Computed values

According to SevenNet-l3i5 (machine-learned potential), the (010) surface of Ni3Te2Se4 in C2/m (3.7 Å film) has a surface energy γ of 0.35 J m-2. At the HISS level, ScNi4Ga in F-43m shows a DOS within ~0.4 eV of EF of 0.471 states/eV per atom. According to MACE-MPA-0 (machine-learned potential), Ba5Sb2O2 in C2/m has a B0 of 27 GPa. At the PET-OMAD-S (machine-learned potential) level, Mg3Au4Zn in P4/mmm shows a frequency of the lowest Γ-point optical mode (negative values denote imaginary frequencies) of 46.70 cm-1. According to HISS, the (1 0 0) surface of NiHfAs2 in P4/nmm (3.8 Å film) (remark: doubtful: it includes the strain energy of another functional's geometry) has a surface energy γ of 1.07 J m-2. According to DD-RSH-CAM, RbCdInI4Br2 in C2 has a computed band gap of 3.95 eV. According to r²SCAN, Ta4Mn5NbNi2 in C2/m has a density of 12.43 g cm⁻³, a mean nearest-neighbour distance of 2.499 Å, a unit cell dimension a of 8.218 Å, a length of lattice vector b of 4.779 Å, a c lattice constant of 8.652 Å and a β angle of the conventional unit cell of 108.1 degrees. At the HSE06 level, Ti3Ta2Ru4Co in P4mm shows a DOS within ~0.4 eV of EF of 0.652 states/eV per atom. According to PBEsol, Al-site Hg in Nb4AlC2P in P-6m2 (1 in 4) has a substitution energy of 0.55 eV. According to r²SCAN+rVV10, O-site P (4-fold site) in YAlO3 in Pnma (4.17% P) has a net spin magnetic moment per cell of 1 μB and a maximum site-projected spin moment of 0.378 μB. According to PET-OMat-S (machine-learned potential), LuScO2 in R-3m has a volume of 15.9 Å3/atom. According to r²SCAN+SOC, the neutral Mo vacancy in Nb2MoN3 in P-6m2 (48-atom cell, from the pure elements) has a defect formation energy of -0.88 eV. At the r²SCAN level, alpha-Mg (remark: doubtful: the k-mesh, or the interpolation on it, may be too coarse) shows a unit cell dimension a of 3.182 Å and a c lattice constant of 5.108 Å. As measured, it has a = 3.21, c = 5.21 Å (cph). At the MACE-MPA-0 (machine-learned potential) level, In2Hf2O7 in C2/m shows an enthalpy of formation of -2.68 eV atom⁻¹. At the optPBE-vdW level, Cu-site Zn (next to 8 Al and 4 Cu) in AgCu2Al4 in I4mm (1 in 10) shows a DOS within ~0.4 eV of EF of 0.342 states/eV per atom. According to r²SCAN, the (10-10) surface of HfPdSi in P-62m (18.9 Å film) has a mean nearest-neighbour distance of 2.567 Å, a film thickness (nucleus to nucleus) of 17.30 Å and a minimum interatomic distance of 2.453 Å. According to PBEsol, the (0001) surface of hcp Sn (10.6 Å film) has a computed band gap of 0.00 eV. When bulk Sn (α (gray tin), Fd-3m) is measured, the band gap is 0.0 eV (zero-gap). At the LDA level, Ag5ZnP in P4/mmm shows a DOS within ~0.4 eV of EF of 0.328 states/eV per atom. According to optPBE-vdW, Pd-site Zn (next to 2 Pd, 6 Ru and 4 Ta) in Ta2Ru3Pd3 in Pmmm (1 in 12) has a substitution energy of 0.15 eV. At the HSE06 level, Pd-site Cu in LaPdGa2Al4 in P4/mmm (1 in 4) shows a DOS within ~0.4 eV of EF of 0.177 states/eV per atom. According to r²SCAN, Hf-site Bi (next to 2 S, 1 Se and 3 Te) in Hf3S2SeTe3 in Cm (1 in 9) has a DOS within ~0.4 eV of EF of 0.190 states/eV per atom. At the PBEsol level, the (11-20) surface of LaPt4CuGa2 in R-3m (10.6 Å film) shows a surface energy γ of 1.43 J m-2. At the AM05 level, Pd-site Cu (8-fold site) in MgY2Pd3Al4 in P-4m2 (1 in 12) shows a DOS within ~0.4 eV of EF of 0.586 states/eV per atom. At the PET-MAD-S 1.6+D3(BJ) (machine-learned potential) level, the (11-20) surface of ordered Cd0.75Hg0.25S0.5Te0.5 in P3m1 (10.9 Å film) shows a surface energy γ of 0.31 J m-2. According to LDA+SOC, the (10-10) surface of NbMoCo4 in P-3m1 (4.0 Å film) (remark: doubtful) has a magnetic moment of 0.28 μ_B/atom. According to MS1, the (1 1 0) surface of TiNi4 in I4/m (4.0 Å film) has a computed band gap of 0.00 eV. According to PBEsol, the (0 1 0) surface of K2TlBr3 in Immm (13.1 Å film) has a surface energy γ of 0.11 J m-2. At the GFN1-xTB (tight binding) level, the neutral C vacancy (site 3 of 3) in Ge7Si2C3 in Cm (36-atom cell) shows a DOS within ~0.4 eV of EF of 0.152 states/eV per atom. According to HISS, the (0 1 0) surface of Rb2Li2PbO4 in C2/m (6.9 Å film) has a CBM depth below vacuum of 2.62 eV. At the r²SCAN level, AuInBi in P6_3mc shows an elastic stiffness c33 of 67.23 GPa, an elastic stiffness c44 of 3.73 GPa, a polycrystalline Poisson's ratio ν (Hill average) of 0.452, a longitudinal sound velocity vl (polycrystalline) of 2.460 km s⁻¹, a polycrystalline transverse sound velocity of 0.729 km s⁻¹ and a Debye temperature derived from elastic moduli of 82.67 K. According to HSEsol, the (1 0 0) surface of EuFCl in P4/nmm (4.0 Å film) has an ionization potential (IP) of 4.66 eV. According to HSE06, the (1 1 0) surface of ordered AgGe0.5Si0.5S2 in Pmn2_1 (10.3 Å film) has an ionization potential (IP) of 6.16 eV.